YSi2TaO8 (space group I-4m2) | LDA | calculated smallest direct gap 3.688 eV
NbCo4Al (space group F-43m) | LDA | calculated band gap 0.00 eV
Mo2SSeTe2 (space group R3m) | LDA | hole mass (harmonic mean over directions) 0.948 m_e | shear modulus (Hill average) 38.71 GPa | Young's modulus (Hill average) 93.99 GPa | elastic constant C11 177.4 GPa | elastic constant C12 44.98 GPa
Ge9Sn5 (space group R3m) | PET-OMAD-S (machine-learned potential) | shear modulus (Hill average) 25.31 GPa | Young's modulus (Hill average) 65.34 GPa | elastic constant C11 89.86 GPa | elastic constant C12 33.68 GPa | elastic constant C13 31.28 GPa | elastic constant C33 96.01 GPa
Bi2AsSeS (space group C2/m) | SevenNet-l3i5 (machine-learned potential) | bulk modulus 19 GPa
YSc2GaN (space group P4/mmm) | r²SCAN+rVV10 | volume 18.2 Å³ per atom
Tl2SnPbSe3 (space group Cm) | PBEsol | lowest optical phonon at the zone centre (negative if imaginary) 32.75 cm⁻¹
Ni2CuAl3 (space group Cmmm) | MS1 | density of states within about 0.2 eV of the Fermi level 0.263 states/eV per atom
Mg3ZnSe4 (space group Amm2) | PET-OMat-S (machine-learned potential) | bulk modulus 47 GPa
CaFe2Al3 (space group P4/mmm), on the lattice of CaRu2Al3 | r²SCAN | mean distance to the nearest neighbour 2.655 Å | mean distance from the Fe site to its 8 nearest neighbours 2.576 Å
chalcopyrite magnesium silicon arsenide, +3% biaxial strain in the (001) plane, other dimensions held | PBEsol (remark: without LO-TO splitting) | top optical phonon 366 cm⁻¹
BaSrCu4O4 (space group I-4m2) | LDA | energy of formation -1.54 eV per atom
ZrSn2S5Se (space group P3m1), +1.6% biaxial strain in the (0001) plane | LDA | energy relative to the unstrained cell 5.318 meV/atom | mean in-plane stress, positive in tension 2.380 GPa
SC16 gallium arsenide (space group Pa-3), +3% uniaxial strain along [001] | GFN1-xTB (tight binding) | energy relative to the unstrained cell 5.137 meV/atom | uniaxial stress, positive in tension 2.475 GPa
rock-salt hafnium carbide (space group Fm-3m), +1% biaxial strain in the (111) plane | r²SCAN | calculated band gap 0.00 eV
Sn2Ge2Se2STe (space group Pm) | rVV10 | hole mass (harmonic mean over directions) 0.339 m_e | shear modulus (Hill average) 14.78 GPa | Young's modulus (Hill average) 37.43 GPa | highest zone-centre vibration of the computed cell 254.3 cm⁻¹ | energy of mixing from Sn2Ge2Se3Te and Sn2Ge2S3Te in the Pm structure -2.731 meV/atom | Poisson's ratio (Hill average) 0.266
WCrSi2C4 (space group P3m1), on the lattice of WMoSi2C4 | r²SCAN (remark: without LO-TO splitting) | top optical phonon 784 cm⁻¹
4H-Ge (space group P63/mmc), started as P63/mmc | r²SCAN | energy relative to the diamond structure 11.94 meV/atom
SnGeSi8 (space group R3m) | r²SCAN+SOC (remark: doubtful: the gap is so narrow that the bands may be crossed or inverted) | calculated band gap 0.09 eV
Rb2TlTaSe4 (space group I-42m) | r²SCAN+D3(BJ)-ATM (remark: without LO-TO splitting) | top optical phonon 273 cm⁻¹
La3SbBiAs (space group C2/c), at 1 GPa | HISS+SOC | calculated band gap 0.00 eV
La3NOS2 (space group C2/m) | PBEsol | volume 22.3 Å³ per atom
Zn5Se4Te (space group R3m) | vdW-DF-cx | mean electron mass 0.08 electron masses
Sr2Ni2GaGe (space group P4mm) | PBEsol | density 5.522 g/cm³ | mean distance to the nearest neighbour 2.634 Å | lattice constant a 4.245 Å | lattice constant c 7.259 Å | mean distance from the Ni site to its 4 nearest neighbours 2.402 Å
W2VSe4Te2 (space group P3m1) | r²SCAN+rVV10 | net moment 0.11 μB per atom
Nb5Rh (space group P2/m) | r²SCAN | calculated band gap 0.00 eV
SrSnSeTe (space group Pmm2) | SevenNet-0 (machine-learned potential) | volume 34.7 Å³ per atom
HgCdSe2 (space group P3m1), on the lattice of HgZnSe2 | HSE06 | calculated smallest direct gap 0.692 eV
GaAl4P5 (space group I-4) | PBEsol+SOC (remark: doubtful) | mean electron mass 0.32 electron masses
MnCuZn6 (space group P4/mmm) | PBEsol+DMFT | largest lasting moment of a d shell in the paramagnet 2.778 μB | largest instantaneous moment of a d shell 3.039 μB
NbV3Au4Al4 (space group C2/m) | MACE-MPA-0 (machine-learned potential) (remark: not the ground state) | shear modulus (Hill average) 46.27 GPa | Young's modulus (Hill average) 124.4 GPa | highest zone-centre vibration of the computed cell 273.8 cm⁻¹ | energy of mixing from NbAuAl and VAuAl in the P63/mmc structure 3.451 meV/atom | Poisson's ratio (Hill average) 0.344 | longitudinal speed of sound in a polycrystal 4.394 km/s
HfZr2PbO8 (space group I-42m) | AM05 | calculated band gap 2.18 eV